- Ba₂Ga₃Si (space group P6̄m2, hexagonal): PET-OMAD-S (machine-learned potential) lowest optical phonon at the zone centre (negative if imaginary) 27.97 cm⁻¹
- Cu2AuIn (space group P4/mmm): MACE-MPA-0 (machine-learned potential) lowest optical phonon at the zone centre (negative if imaginary) 68.24 cm⁻¹
- ordered In₀.₂₅Ga₀.₇₅Sb₀.₇₅As₀.₂₅ (space group Cm, monoclinic): PET-OMAD-S (machine-learned potential) lowest optical phonon at the zone centre (negative if imaginary) 38.76 cm⁻¹
- BaCaAuP (space group F4̄3m, cubic): PET-OMAD-S (machine-learned potential) lowest optical phonon at the zone centre (negative if imaginary) 71.59 cm⁻¹, mean lattice thermal conductivity at 300 K 0.769 W/(m K), mean lattice thermal conductivity at 300 K with a single isotope of each element 0.770 W/(m K)